Computed values

Y₂O₂Te (#139), biaxial ε∥ = +0.8%, (110) plane
functional: DFT (PBEsol)
strain energy per atom: 1.184 meV/atom
mean biaxial stress (tension positive): 1.379 GPa